Crystal  Space group  Case  Functional  E(ε) − E(0) [meV per atom]  σ (uniaxial, tension positive) [GPa]
KReF6 (potassium rhenium fluoride)  Fm-3m  +1% uniaxial strain along [110]  PET-OMat-S (machine-learned potential)  0.062  0.064